{"formula": "Sn2MgO3", "sg": "Pmn21", "case": "under biaxial strain of -1% in the (001) plane", "xc": "HSE06", "threshold energy for strong absorption (10 per micrometer) [eV]": 2.288, "reflectance at 589 nm [%]": 23.75, "n(589 nm)": 2.896, "extinction coefficient k at 589 nm": 0.114, "n(193 nm)": 1.711, "extinction coefficient k at 193 nm": 0.904}
{"formula": "Co2CrGaO6", "sg": "R3", "xc": "PBEsol", "threshold energy for strong absorption (10 per micrometer) [eV]": 0.675, "reflectance at 589 nm [%]": 40.80, "n(589 nm)": 2.116, "extinction coefficient k at 589 nm": 2.142, "n(193 nm)": 1.803, "extinction coefficient k at 193 nm": 1.409}
{"formula": "K2PbSnGeTe4", "sg": "Cm", "xc": "mBEEF", "threshold energy for strong absorption (10 per micrometer) [eV]": 1.389, "reflectance at 589 nm [%]": 34.57, "n(589 nm)": 3.371, "extinction coefficient k at 589 nm": 1.226, "n(193 nm)": 1.143, "extinction coefficient k at 193 nm": 1.536}
{"formula": "krypton (Kr)", "sg": "Fm-3m", "case": "pressurized to 8 GPa", "xc": "rVV10", "threshold energy for strong absorption (10 per micrometer) [eV]": 8.373, "reflectance at 589 nm [%]": 7.379, "n(589 nm)": 1.746, "extinction coefficient k at 589 nm": 0.000, "n(193 nm)": 1.968, "extinction coefficient k at 193 nm": 0.000, "lab value": "Kr (solid, Fm-3m) at ambient pressure: refractive index 1.367 (at 589 nm, 67 K)"}
{"formula": "LuAP (LuAlO3)", "sg": "R3m", "case": "in the BiAlO3 lattice", "xc": "HSE06", "threshold energy for strong absorption (10 per micrometer) [eV]": 6.689, "reflectance at 589 nm [%]": 9.800, "n(589 nm)": 1.911, "extinction coefficient k at 589 nm": 0.000, "n(193 nm)": 2.392, "extinction coefficient k at 193 nm": 0.095, "lab value": "unstrained LuAlO3 (Pnma): refractive index 1.94 (298 K, Ce-activated)"}
{"formula": "ordered W0.75Mo0.25O3", "sg": "I4mm", "case": "+2.4% uniaxial deformation along [100]", "xc": "HSE06", "threshold energy for strong absorption (10 per micrometer) [eV]": 2.601, "reflectance at 589 nm [%]": 19.05, "n(589 nm)": 2.549, "n(193 nm)": 1.995, "extinction coefficient k at 193 nm": 1.530}
{"formula": "ZnLuAlSe4", "sg": "I-4", "case": "pressurized to 4 GPa", "xc": "HSEsol", "threshold energy for strong absorption (10 per micrometer) [eV]": 3.303, "reflectance at 589 nm [%]": 27.43, "n(589 nm)": 3.200, "extinction coefficient k at 589 nm": 0.000, "n(193 nm)": 2.221, "extinction coefficient k at 193 nm": 2.262}
{"formula": "Ga2AlN2P", "sg": "Imm2", "case": "+1% biaxial strain in the (010) plane, other dimensions held", "xc": "r2SCAN", "threshold energy for strong absorption (10 per micrometer) [eV]": 3.285, "reflectance at 589 nm [%]": 23.35, "n(589 nm)": 2.868, "extinction coefficient k at 589 nm": 0.082, "n(193 nm)": 2.657, "extinction coefficient k at 193 nm": 1.903}
{"formula": "La3Cu3Sb4", "sg": "I-43d", "case": "under biaxial strain of +1.5% in the (110) plane", "xc": "PBE0", "threshold energy for strong absorption (10 per micrometer) [eV]": 1.822, "reflectance at 589 nm [%]": 49.09, "n(589 nm)": 5.494, "extinction coefficient k at 589 nm": 0.996, "n(193 nm)": 1.500, "extinction coefficient k at 193 nm": 2.506}
{"formula": "LaYbH2O4", "sg": "Pm", "case": "under biaxial strain of -1.6% in the (100) plane", "xc": "PBEsol", "threshold energy for strong absorption (10 per micrometer) [eV]": 4.964, "reflectance at 589 nm [%]": 12.17, "n(589 nm)": 2.072, "extinction coefficient k at 589 nm": 0.000, "n(193 nm)": 2.380, "extinction coefficient k at 193 nm": 0.879}
{"formula": "Sr2SH2", "sg": "P-3m1", "case": "+6.75% shear strain between [1-100] and [0001]", "xc": "HSE06", "threshold energy for strong absorption (10 per micrometer) [eV]": 4.284, "reflectance at 589 nm [%]": 10.98, "n(589 nm)": 1.991, "extinction coefficient k at 589 nm": 0.000, "n(193 nm)": 2.387, "extinction coefficient k at 193 nm": 0.869}
{"formula": "RbAgSiCl6", "sg": "P312", "case": "pressurized to 1 GPa", "xc": "PBEsol", "threshold energy for strong absorption (10 per micrometer) [eV]": 4.937, "reflectance at 589 nm [%]": 9.468, "n(589 nm)": 1.889, "extinction coefficient k at 589 nm": 0.000, "n(193 nm)": 2.292, "extinction coefficient k at 193 nm": 0.234}
{"formula": "Pb2Zn2SeTe3", "sg": "P-4m2", "case": "at 1.5 GPa", "xc": "r²SCANh", "threshold energy for strong absorption (10 per micrometer) [eV]": 1.873, "reflectance at 589 nm [%]": 32.30, "n(589 nm)": 3.537, "extinction coefficient k at 589 nm": 0.561, "n(193 nm)": 1.471, "extinction coefficient k at 193 nm": 2.119}
{"formula": "LaBiIn2O6", "sg": "Pmn21", "case": "-1% biaxial strain in the (010) plane", "xc": "HSE06", "threshold energy for strong absorption (10 per micrometer) [eV]": 4.603, "reflectance at 589 nm [%]": 15.85, "n(589 nm)": 2.323, "extinction coefficient k at 589 nm": 0.000, "n(193 nm)": 2.647, "extinction coefficient k at 193 nm": 1.290}
{"formula": "NaAlS2", "sg": "R3m", "case": "in the AgAlS2 lattice", "xc": "r²SCAN50", "threshold energy for strong absorption (10 per micrometer) [eV]": 7.199, "reflectance at 589 nm [%]": 11.10, "n(589 nm)": 1.999, "extinction coefficient k at 589 nm": 0.000, "n(193 nm)": 2.452, "extinction coefficient k at 193 nm": 0.000}
{"formula": "CsRbLa2O4", "sg": "P-6m2", "case": "-3% uniaxial strain along [1-100]", "xc": "LAK", "threshold energy for strong absorption (10 per micrometer) [eV]": 4.625, "reflectance at 589 nm [%]": 10.81, "n(589 nm)": 1.980, "extinction coefficient k at 589 nm": 0.000, "n(193 nm)": 2.308, "extinction coefficient k at 193 nm": 0.827}
{"formula": "Cs4Au2PBi", "sg": "Amm2", "xc": "r²SCAN+rVV10", "threshold energy for strong absorption (10 per micrometer) [eV]": 1.723, "reflectance at 589 nm [%]": 32.37, "n(589 nm)": 3.427, "extinction coefficient k at 589 nm": 0.819, "n(193 nm)": 1.159, "extinction coefficient k at 193 nm": 1.096}
{"formula": "HF3", "sg": "P21/m", "xc": "r²SCAN+D3(BJ)", "remark": "doubtful: it relaxed to a cell whose proportions differ from the given one's by over 8%", "threshold energy for strong absorption (10 per micrometer) [eV]": 4.360, "reflectance at 589 nm [%]": 2.827, "n(589 nm)": 1.404, "extinction coefficient k at 589 nm": 0.000, "n(193 nm)": 1.396, "extinction coefficient k at 193 nm": 0.000}
{"formula": "HfSn2PtS8", "sg": "P3m1", "xc": "rev-vdW-DF2", "threshold energy for strong absorption (10 per micrometer) [eV]": 1.748, "reflectance at 589 nm [%]": 39.16, "n(589 nm)": 3.998, "extinction coefficient k at 589 nm": 1.142, "n(193 nm)": 2.502, "extinction coefficient k at 193 nm": 2.257}
{"formula": "molybdenum trioxide-II", "sg": "P21/m", "xc": "r2SCAN", "threshold energy for strong absorption (10 per micrometer) [eV]": 3.403, "reflectance at 589 nm [%]": 20.44, "n(589 nm)": 2.650, "extinction coefficient k at 589 nm": 0.000, "n(193 nm)": 1.558, "extinction coefficient k at 193 nm": 1.276, "lab value": "MoO3 (Pnma): refractive index 2.3"}
{"formula": "MgLa2ZrO6", "sg": "R-3", "xc": "M06-HF", "threshold energy for strong absorption (10 per micrometer) [eV]": 13.46, "reflectance at 589 nm [%]": 6.665, "n(589 nm)": 1.696, "extinction coefficient k at 589 nm": 0.000, "n(193 nm)": 1.765, "extinction coefficient k at 193 nm": 0.000}
{"formula": "K2NiF4-type calcium orthogermanate", "xc": "mBJ", "threshold energy for strong absorption (10 per micrometer) [eV]": 6.373, "reflectance at 589 nm [%]": 8.262, "n(589 nm)": 1.807, "extinction coefficient k at 589 nm": 0.000, "n(193 nm)": 2.257, "extinction coefficient k at 193 nm": 0.158}
{"formula": "lead metagermanate (PbGeO3)", "sg": "Pmmn", "xc": "HSE06", "threshold energy for strong absorption (10 per micrometer) [eV]": 4.578, "reflectance at 589 nm [%]": 14.57, "n(589 nm)": 2.235, "extinction coefficient k at 589 nm": 0.000, "n(193 nm)": 2.156, "extinction coefficient k at 193 nm": 1.014, "lab value": "PbGeO3 (phase not stated): refractive index 2.042 (mean index)"}
{"formula": "BaLa2Nb2O9", "sg": "I4/mmm", "xc": "DD-RSH-CAM", "threshold energy for strong absorption (10 per micrometer) [eV]": 5.149, "reflectance at 589 nm [%]": 13.14, "n(589 nm)": 2.137, "extinction coefficient k at 589 nm": 0.000, "n(193 nm)": 2.739, "extinction coefficient k at 193 nm": 0.611}
{"formula": "SrZrTeO6", "sg": "P312", "xc": "HLE17", "threshold energy for strong absorption (10 per micrometer) [eV]": 4.353, "reflectance at 589 nm [%]": 9.425, "n(589 nm)": 1.886, "extinction coefficient k at 589 nm": 0.000, "n(193 nm)": 2.020, "extinction coefficient k at 193 nm": 0.526}
{"formula": "Na2Li2TiS2O2", "sg": "C2/m", "xc": "TASK", "threshold energy for strong absorption (10 per micrometer) [eV]": 2.372, "reflectance at 589 nm [%]": 17.10, "n(589 nm)": 2.381, "extinction coefficient k at 589 nm": 0.239, "n(193 nm)": 1.530, "extinction coefficient k at 193 nm": 0.985}
{"formula": "cesium lead iodide (CsPbI3)", "sg": "Cmcm", "case": "under biaxial strain of -0.8% in the (001) plane", "xc": "PBEsol", "threshold energy for strong absorption (10 per micrometer) [eV]": 2.476, "reflectance at 589 nm [%]": 23.34, "n(589 nm)": 2.870, "extinction coefficient k at 589 nm": 0.002, "n(193 nm)": 1.820, "extinction coefficient k at 193 nm": 1.240, "lab value": "unstrained CsPbI3 (phase not stated): refractive index 2.46 (at 435 nm)"}
{"formula": "ordered Ga0.8Al0.2P", "sg": "I-4m2", "case": "pressurized to 3 GPa", "xc": "DD-r²SCANH", "threshold energy for strong absorption (10 per micrometer) [eV]": 3.741, "reflectance at 589 nm [%]": 26.05, "n(589 nm)": 3.085, "extinction coefficient k at 589 nm": 0.000, "extinction coefficient k at 193 nm": 3.042}
{"formula": "β-lead(II) oxide", "case": "-1% uniaxial deformation along [010]", "xc": "HSE06", "threshold energy for strong absorption (10 per micrometer) [eV]": 3.491, "reflectance at 589 nm [%]": 18.47, "n(589 nm)": 2.507, "extinction coefficient k at 589 nm": 0.000, "n(193 nm)": 1.927, "extinction coefficient k at 193 nm": 1.476, "lab value": "unstrained PbO (massicot, Pbcm): refractive index 2.61 (at 589 nm)"}
{"formula": "Rb2LiRhF6", "sg": "Fm-3m", "xc": "PBEsol", "threshold energy for strong absorption (10 per micrometer) [eV]": 5.095, "reflectance at 589 nm [%]": 7.705, "n(589 nm)": 1.766, "extinction coefficient k at 589 nm": 0.050, "n(193 nm)": 2.564, "extinction coefficient k at 193 nm": 1.357}
{"formula": "CuNbO3", "sg": "P21/c", "case": "(001) plane strained biaxially by +2%, remaining dimensions unchanged", "xc": "PBEsol", "threshold energy for strong absorption (10 per micrometer) [eV]": 1.465, "reflectance at 589 nm [%]": 36.46, "n(589 nm)": 3.220, "extinction coefficient k at 589 nm": 1.569, "n(193 nm)": 1.782, "extinction coefficient k at 193 nm": 1.386}
{"formula": "LuSiO", "sg": "R-3m", "xc": "mBJ", "threshold energy for strong absorption (10 per micrometer) [eV]": 2.582, "reflectance at 589 nm [%]": 28.57, "n(589 nm)": 3.296, "extinction coefficient k at 589 nm": 0.050, "n(193 nm)": 1.460, "extinction coefficient k at 193 nm": 1.777}